Simulation summary

[harmonic transition-state theory on RPBE//rev-vdW-DF2] reaction Cu(P(CH3)3)(acac)* → Cu(P(CH3)3)* + acac* on Al-terminated θ-CuAl2(001) precovered with 8.2 O per nm², 1.83 nm² cell, acac: acetylacetonate (remark: the surface itself rearranges; the layer rearranges into a lower form than its reference; it may split as it lands; the layer has a lower arrangement that the search missed; the saddle has no imaginary mode on a rigid slab; counts from the reactant's rearranged layer; the search may have missed a lower arrangement of the layer; the saddle is mainly another motion than the bond's breaking): log10 k_fwd (s⁻¹) at 200 °C = 11.4, log10 k_fwd (s⁻¹) at 300 °C = 11.5, log10 k_fwd (s⁻¹) at 400 °C = 11.6
[r2SCAN molecular dynamics] pristine TiN(100) after an uptake of 8.4 O atoms nm⁻², recoil ejection of TiO from the surface, 13.85 eV recoil along the outward surface normal applied to TiO as a unit, bridging ligands included, 5 Ti-N and 1 O-Ti surface bonds, Ti 1.80 Å beneath the topmost atom, 0.71 nm² supercell, T = 0 K, single MD trajectory: potential energy gained by the system at time 8.37 fs = 1.51 eV, potential energy gained by the system at time 17.6 fs = 4.05 eV, potential energy gained by the system at time 28.06 fs = 6.14 eV, potential energy gained by the system at time 39.82 fs = 6.81 eV, potential energy gained by the system at time 52.42 fs = 6.80 eV, potential energy gained by the system at time 67.57 fs = 7.60 eV
[r2SCAN+rVV10] polar orthorhombic (Pca21) ZrO2 with Ca on 6.25% of the cation sites and Nb on 12.5% of the cation sites, at zero stress, single quasirandom Zr26Nb4Ca2O64 supercell without domain walls, tensor axes: 1 long axis, 3 along P (P = 0 in fluorite) (remark: not checked against measurements): piezoelectric modulus d33 = -1.7 pm/V, piezoelectric modulus d31 = -3.8 pm/V, piezoelectric modulus d32 = -3.4 pm/V, piezoelectric modulus d15 = -2.1 pm/V, piezoelectric modulus d24 = 14.0 pm/V, effective piezoelectric coefficient d33,f of a clamped film along c = -3.96 pm/V
[LC-ωPBE-D3(BJ)/SMD//B3LYP-D4 with no outer waters and a literature proton hydration energy] equilibrium [As(HPO4)(OH)4]⁻ ⇌ [AsO2(HPO4)(OH)]²⁻ + H2O + H⁺ in aqueous solution, ligand, in any protonation state: phosphate (remark: the same calculation in ωB97M-V/SMD missed its lab check; the method's mean absolute error on like measurements is 4.1 log units): pK_a at 25 °C = 4.7
[r2SCAN+rVV10//rev-vdW-DF2] Ti(CH3)Cl3 adsorbed on the CH3-precovered, Si-terminated C54-TiSi2(111) surface (8.8 CH3/nm²), A = 1.36 nm² (remark: the same calculation in rev-vdW-DF2 missed its lab check on clean surfaces; the surface itself rearranges; an adsorbed state may be short-lived; it may split as it lands; may include a further rebuilding of the surface): adsorption energy, with more negative values meaning stronger binding = -0.45 eV
[a mean-field microkinetic model on r2SCAN+rVV10//rev-vdW-DF2 (worse than guessing on published processes)] thermal ALD-Ir on Ir(100) (precursor: Ir(MeCp)(chd), reactant: N2H4), doses: 10 Pa for 2 s then 100 Pa for 10 s, with 5 s purges, chd: 1,3-cyclohexadiene (remark: this model missed its lab check; the precursor already loosens a ligand as it lands; the model has no sink for the precursor's carbon, so any that stays limits growth): onset temperature of the ALD window in a scan from 50 to 400 °C = 350 °C
[rev-vdW-DF2//r2SCAN+rVV10] β-Si3N4(0001) with 6.0 NH2 and 6.0 NH per nm², reaction N-H* + N-Ga(NH2)2* → (N)2Ga(NH2)* + NH3 (condensation; following N-H* + GaMe3 → N-GaMe2* + CH4 and then N-GaMe2* + NH3 → N-GaMe(NH2)* + CH4 and then N-GaMe(NH2)* + NH3 → N-Ga(NH2)2* + CH4; the grafted Ga is bonded to one N and one NH2 of the surface), 1.50 nm² cell (remark: not checked against measurements; a higher saddle may lie on the way; the saddle covers only part of the step): activation energy = 0.65 eV, reverse barrier from the adsorbed products = 0.53 eV
[HSE06] β-Ga2O3 (space group C2/m), Al on Ga's site next to Ca on Ga's site, charge +1, spin 1, on the Ga site with 6 O at a mean 2.00 Å and the Ga site with 6 O at a mean 2.00 Å, about C1 symmetry, nucleus: Ga with 6 O at 1.93 to 2.07 Å, 2.07 Å from the atom with the most spin: ⁶⁹Ga nuclear quadrupole coupling eQV_zz/h = 15.7 MHz, asymmetry parameter η = 0.52, Voronoi spin population of the atom = -0.005 electrons, s contribution to the site's PAW-sphere spin magnetisation = -0.003 electrons, spin-up minus spin-down p occupation in the atom's PAW sphere = -0.005 electrons
[PBEsol] polar orthorhombic (Pca21) HfO2 with Sr on 6.25% of the cation sites and Nb on 12.5% of the cation sites, at zero stress, single quasirandom Hf26Nb4Sr2O64 supercell without domain walls, tensor axes: 1 long axis, 3 along P (P = 0 in fluorite) (remark: not checked against measurements): piezoelectric modulus d33 = -0.6 pm/V, piezoelectric modulus d31 = -5.3 pm/V, piezoelectric modulus d32 = -2.7 pm/V, piezoelectric modulus d15 = -2.2 pm/V, piezoelectric modulus d24 = 11.3 pm/V, effective piezoelectric coefficient d33,f of a clamped film along c = -3.02 pm/V
[rev-vdW-DF2] step SiBr2CH3* → CH3* + SiBr2* on the tetragonal polymorph of MoSi2, (110) facet, Mo/Si-terminated (remark: not checked against measurements): surface reaction energy ΔE, each adsorbate in its own cell = 0.51 eV
[r2SCAN ΔSCF on r2SCAN+rVV10 geometries] hydroxylated wurtzite ZnO(0001) (5.6 bridging OH/nm²), surface O atom (bonded to H and Zn, and to O of the adsorbate; donating an H bond to O; 0.5 Å above the adsorbate-free surface's top heavy atom) beside adsorbed atomic O, surface coverage 0.92 nm⁻² (remark: the slab has an unscreened polarization field; the slab's own field lowers the top's lines by roughly 0.2 eV against the substrate's; a bond of the surface opens; less sure, as electrons probably drifted into a level that the hole pulls down): O 1s core-level binding energy (CLBE, from the surface's pre-adsorption vacuum level, aligned to one measured peak) = 535.71 eV, XPS chemical shift of O 1s from the substrate component = 2.44 eV
[r2SCAN with HSE06 band edges] orthorhombic N5Ta3, barium at the tantalum position (Ba_Ta), 4c site, 6-fold coordinated by nitrogen, average site–N distance 2.08 Å: highest stable charge state = 1 e, lower end of the stable charge-state range = -3 e
[DD-RSH-CAM] ordered In0.5Al0.5P (space group P-4m2), tin at the phosphorus position (Sn_P): nearest-neighbour distance dNN of Sn (neighbour: Al), charge -1 = 2.57 angstrom, displacement of Sn from the lattice site in charge state -1 = 0.03 angstrom
[r2SCAN+rVV10//rev-vdW-DF2] N(CH3)3 adsorbed on the Al/Ru termination of RuAl(110) (remark: the same calculation in rev-vdW-DF2 missed its lab check on binding energies; the slab's lower magnetic state isn't used): harmonic ΔG_ads at 200 °C, 10 Pa = 0.05 eV, harmonic ΔG_ads at 300 °C, 10 Pa = 0.30 eV, harmonic ΔG_ads at 400 °C, 10 Pa = 0.55 eV
[ωB97X-D3(BJ)] transition state of the gas-phase ligand exchange Mo((CH3)3CN)2(N(CH3)2)2 + SiH(CH3)3 → MoH((CH3)3CN)2(N(CH3)2) + Si(CH3)3(N(CH3)2), on the S = 0 spin surface: forming Si–N bond length = 2.26 angstrom, MBO of the forming Si–N bond = 0.30
[r2SCAN molecular dynamics] bare monoclinic HfO2(-111) slab, one impact of a neutral 25 eV He atom, normal incidence, impact parameters 0.80 Å to O (1.2 Å deep) and 1.59 Å to Hf (1.2 Å deep), slab at 0 K, depth measured from the topmost host atom, positive inward (remark: the total energy wasn't well conserved; one trajectory, not a mean): slab kinetic energy at 0.4 fs = 0.00 eV, slab kinetic energy at 2.2 fs = 0.00 eV, slab kinetic energy at 4.1 fs = 0.00 eV, slab kinetic energy at 6 fs = 0.01 eV, slab kinetic energy at 8.1 fs = 0.48 eV, slab kinetic energy at 10.7 fs = 2.75 eV
[PBEsol ΔSCF on r2SCAN+rVV10 geometries] bare Ge(100) in the p(2×2) buckled-dimer reconstruction, Si atom (in Cl5Si2; bonded to 3 Cl and Si) of reacted Si2Cl6 (split into Cl5Si2 (on Ge) and Cl (on Ge)), surface coverage 0.78 nm⁻² (remark: not checked against measurements; other products may be lower): Si 2p3/2 binding energy shift relative to Si bonded to 3 Cl and Si in gas-phase Si2Cl6 = -1.69 eV
[PBEsol] bare Mo(110), band of the antisymmetric Mo-N stretch of N bonded to C and three Mo (the lower in wavenumber of 2 such; one mode per cell) at the reacting site after the step NMe2* → NMe* + CH3* (earlier: NMe2 is adsorbed alone), 1.1 nm² cell (remark: the product may have lower forms): mean length of the bonds involved in the stretch = 2.094 angstrom
[transition-state theory on r2SCAN+rVV10] α-cristobalite SiO2(101) at a single-silanol coverage of 4.9 groups/nm², etch step (*O)SnF3 + HF(g) → *OH + SnF4(g) (HF breaking the last Sn-O back bond; once the site has reacted with 2 HF; Sn in place of the reacting Si atom; the site also has a dative bond to *OH), in-plane cell area of 1.63 nm² (remark: this method missed its lab check on barriers; the products lie above the transition state): common logarithm of the rate in s⁻¹ per empty site for crossing the barrier from the gas at 1 Torr and 250 °C = 0.3, common logarithm of the rate in s⁻¹ per empty site for crossing the barrier from the gas at 1 Torr and 600 °C = 1.2, log₁₀ of the surface reaction rate constant k (s⁻¹) from the adsorbed state at 25 °C = -2.1, log₁₀ of the surface reaction rate constant k (s⁻¹) from the adsorbed state at 250 °C = 4.2, log₁₀ of the surface reaction rate constant k (s⁻¹) from the adsorbed state at 600 °C = 7.5
[r2SCAN] a-In-Zn-O (cation ratio In:Zn = 1:5), O atom (bonded to 2 In and 2 Zn; 3.71 Å from the defect) at an O vacancy holding one H (charge +1; as H on metal; the missing O was bonded to 2 In and 2 Zn; nearest metals Zn at 2.0 Å, In at 2.2 Å, Zn at 2.3 Å, In at 2.4 Å and In at 2.8 Å) (remark: such values missed their lab check; a learned potential made the glass): ¹⁷O NMR quadrupolar coupling parameter C_Q = -2.77 MHz, electric field gradient asymmetry parameter = 0.45
[r2SCAN] bixbyite In2O3 (space group Ia-3), C on O's site next to Zn on In's site, charge +3, on the In site with 6 O at 2.13 to 2.23 Å: atoms-in-molecules (AIM) charge of one oxygen atom 2.2 Å from the defect's center = -1.30 e, avg. Bader charge (3 O sites, 2.3 Å from defect center) = -1.27 e, atoms-in-molecules (AIM) charge of one oxygen atom 2.9 Å from the defect's center = -1.27 e, avg. Bader charge (2 In sites, 3.1 Å from defect center) = 1.88 e, avg. Bader charge (2 O sites, 3.3 Å from defect center) = -1.27 e, atoms-in-molecules (AIM) charge of one indium atom 3.3 Å from the defect's center = 1.86 e
[LAK on r2SCAN geometries] a-In-Zn-O (cation ratio In:Zn = 1:2), O atom (bonded to 2 In and 2 Zn; 2.71 Å from the defect) at an O vacancy holding one H (charge +1; as H on metal; the missing O was bonded to 4 Zn; nearest metals Zn at 1.9 Å, Zn at 1.9 Å, Zn at 2.0 Å, Zn at 2.5 Å and Zn at 3.5 Å) (remark: such values missed their lab check; a learned potential made the glass): ¹⁷O NMR quadrupolar coupling parameter C_Q = 2.61 MHz
[r2SCAN] an extra Ag atom in amorphous Al3O3N, Fermi level at mid-gap (remark: not checked against measurements; a learned potential made the glass): energetically favoured charge state = 1 e
[LAK on r2SCAN geometries] amorphous In-Ga-Zn oxide (In:Ga:Zn = 3:1:1), O atom (bonded to 1 In and 2 Ga at 1.87 to 2.16 Å), defect-free, quenched sample 8 (remark: such values missed their lab check; a learned potential made the glass): ¹⁷O NMR quadrupolar coupling parameter C_Q = 4.82 MHz